Simulation summary

compound & case & method & remark & result \\
\hline
gaseous MoCl4(NCMe)2 & name: bis(acetonitrile)tetrachloromolybdenum & binary-encounter-Bethe (BEB) theory on G0W0 levels//ωB97X-D3(BJ) & not checked against measurements & peak total electron-impact ionization cross section 35.3 Å²; electron energy at the peak of the ionization cross section 68 eV \\
gaseous TaMe5 & name: pentamethyltantalum & binary-encounter-Bethe (BEB) theory on G0W0 levels//ωB97X-D3(BJ) & not checked against measurements & peak total electron-impact ionization cross section 23.0 Å²; electron energy at the peak of the ionization cross section 68 eV \\
gaseous TeH(CF3) & name: hydrido(trifluoromethyl)tellurium & binary-encounter-Bethe (BEB) theory on Hartree-Fock orbitals with an ωB97M-V threshold & this method missed its lab check & peak total electron-impact ionization cross section 8.76 Å² \\
gaseous Co(tBu-dad) & name: (1,4-di-tert-butyl-1,4-diazabutadiene)cobalt & binary-encounter-Bethe (BEB) theory on G0W0 levels//ωB97X-D3(BJ) & not checked against measurements; a ground state's spin is unsure & peak total electron-impact ionization cross section 39.2 Å²; electron energy at the peak of the ionization cross section 76 eV \\
gaseous La(OMe)2 & name: dimethoxolanthanum & binary-encounter-Bethe (BEB) theory on G0W0 levels//ωB97X-D3(BJ) & not checked against measurements & peak total electron-impact ionization cross section 17.1 Å²; electron energy at the peak of the ionization cross section 69 eV \\
gaseous Zr(OiPr) & name: isopropoxozirconium & binary-encounter-Bethe (BEB) theory on G0W0 levels//ωB97X-D3(BJ) & not checked against measurements & peak total electron-impact ionization cross section 17.5 Å²; electron energy at the peak of the ionization cross section 64 eV \\
gaseous GeFBr2 & name: dibromofluorogermyl radical & binary-encounter-Bethe (BEB) theory on Hartree-Fock orbitals with an ωB97M-V threshold & this method missed its lab check & peak total electron-impact ionization cross section 11.1 Å² \\
gaseous ZnMe(dmp) & name: (3-dimethylaminopropyl)(methyl)zinc & binary-encounter-Bethe (BEB) theory on Hartree-Fock orbitals with an ωB97M-V threshold & this method missed its lab check & peak total electron-impact ionization cross section 21.0 Å² \\
gaseous Si(NCO)4 & name: tetrakis(isocyanato)silane & binary-encounter-Bethe (BEB) theory on Hartree-Fock orbitals with an ωB97M-V threshold & this method missed its lab check & peak total electron-impact ionization cross section 17.4 Å² \\
gaseous ZrCl4(thf) & name: tetrachloro(tetrahydrofuran)zirconium & binary-encounter-Bethe (BEB) theory on G0W0 levels//ωB97X-D3(BJ) & not checked against measurements & peak total electron-impact ionization cross section 30.1 Å²; electron energy at the peak of the ionization cross section 72 eV \\
gaseous RuF(CO)3 & name: tricarbonylfluororuthenium & binary-encounter-Bethe (BEB) theory on G0W0 levels//ωB97X-D3(BJ) & not checked against measurements & peak total electron-impact ionization cross section 15.8 Å²; electron energy at the peak of the ionization cross section 93 eV \\
gaseous CoCl2(SMe2) & name: dichloro(dimethyl sulfide)cobalt & binary-encounter-Bethe (BEB) theory on G0W0 levels//ωB97X-D3(BJ) & not checked against measurements & peak total electron-impact ionization cross section 19.3 Å²; electron energy at the peak of the ionization cross section 78 eV \\
gaseous GeCl2(PMe3) & name: dichloro(trimethylphosphine)germanium & binary-encounter-Bethe (BEB) theory on Hartree-Fock orbitals with an ωB97M-V threshold & this method missed its lab check & peak total electron-impact ionization cross section 21.8 Å² \\
gaseous Rh(CO)2(NO) & name: dicarbonyl(nitrosyl)rhodium & binary-encounter-Bethe (BEB) theory on G0W0 levels//ωB97X-D3(BJ) & not checked against measurements & peak total electron-impact ionization cross section 15.6 Å²; electron energy at the peak of the ionization cross section 87 eV \\
gaseous LaCl2(NEtMe) & name: dichloro(ethylmethylamido)lanthanum & binary-encounter-Bethe (BEB) theory on G0W0 levels//ωB97X-D3(BJ) & not checked against measurements & peak total electron-impact ionization cross section 24.3 Å²; electron energy at the peak of the ionization cross section 69 eV \\
gaseous Ge2H4 & name: digermene & binary-encounter-Bethe (BEB) theory on G0W0 levels//ωB97X-D3(BJ) & this method missed its lab check & peak total electron-impact ionization cross section 10.1 Å² \\
gaseous Ni(CO)3 & name: tricarbonylnickel & binary-encounter-Bethe (BEB) theory on G0W0 levels//ωB97X-D3(BJ) & not checked against measurements & peak total electron-impact ionization cross section 13.1 Å²; electron energy at the peak of the ionization cross section 104 eV \\
gaseous AgCl(CNMe) & name: chloro(methyl isocyanide)silver & binary-encounter-Bethe (BEB) theory on G0W0 levels//ωB97X-D3(BJ) & not checked against measurements & peak total electron-impact ionization cross section 16.2 Å²; electron energy at the peak of the ionization cross section 76 eV \\
gaseous Zr(SH)2 & name: bis(sulfanyl)zirconium & binary-encounter-Bethe (BEB) theory on G0W0 levels//ωB97X-D3(BJ) & not checked against measurements; a ground state's spin is unsure & peak total electron-impact ionization cross section 15.0 Å²; electron energy at the peak of the ionization cross section 57 eV \\
gaseous InCl3(AsH3) & name: (arsine)trichloroindium & binary-encounter-Bethe (BEB) theory on Hartree-Fock orbitals with an ωB97M-V threshold & this method missed its lab check & peak total electron-impact ionization cross section 17.2 Å² \\
gaseous MoCl2(NCMe) & name: (acetonitrile)dichloromolybdenum & binary-encounter-Bethe (BEB) theory on G0W0 levels//ωB97X-D3(BJ) & not checked against measurements & peak total electron-impact ionization cross section 18.7 Å²; electron energy at the peak of the ionization cross section 72 eV \\
gaseous NbF5(NMe3) & name: pentafluoro(trimethylamine)niobium & binary-encounter-Bethe (BEB) theory on Hartree-Fock orbitals with an ωB97M-V threshold & not checked against measurements & peak total electron-impact ionization cross section 16.9 Å²; electron energy at the peak of the ionization cross section 102 eV \\
gaseous AlMeBr2 & name: dibromo(methyl)aluminium & binary-encounter-Bethe (BEB) theory on G0W0 levels//ωB97X-D3(BJ) & this method missed its lab check & peak total electron-impact ionization cross section 14.5 Å² \\
gaseous BMe2Br & name: bromodimethylborane & binary-encounter-Bethe (BEB) theory on G0W0 levels//ωB97X-D3(BJ) & this method missed its lab check & peak total electron-impact ionization cross section 12.6 Å² \\
gaseous GeCl3(OH) & name: trichloro(hydroxy)germane & binary-encounter-Bethe (BEB) theory on G0W0 levels//ωB97X-D3(BJ) & this method missed its lab check & peak total electron-impact ionization cross section 14.4 Å² \\
gaseous AgCl(PMe3) & name: chloro(trimethylphosphine)silver & binary-encounter-Bethe (BEB) theory on G0W0 levels//ωB97X-D3(BJ) & not checked against measurements & peak total electron-impact ionization cross section 22.7 Å²; electron energy at the peak of the ionization cross section 72 eV \\
gaseous Nb(NtBu)Cl3 & name: (tert-butylimido)trichloroniobium & binary-encounter-Bethe (BEB) theory on G0W0 levels//ωB97X-D3(BJ) & not checked against measurements & peak total electron-impact ionization cross section 28.0 Å²; electron energy at the peak of the ionization cross section 72 eV \\
gaseous BaS & name: barium monosulfide & binary-encounter-Bethe (BEB) theory on Hartree-Fock orbitals with an ωB97M-V threshold & this method missed its lab check; too low, as an outer core shell is left out & peak total electron-impact ionization cross section 14.8 Å² \\
gaseous Zn(CF3)2 & name: bis(trifluoromethyl)zinc & binary-encounter-Bethe (BEB) theory on G0W0 levels//ωB97X-D3(BJ) & this method missed its lab check & peak total electron-impact ionization cross section 12.8 Å² \\
gaseous PbS & name: lead monosulfide & binary-encounter-Bethe (BEB) theory on G0W0 levels//ωB97X-D3(BJ) & this method missed its lab check; too low, as an outer core shell is left out & peak total electron-impact ionization cross section 9.53 Å² \\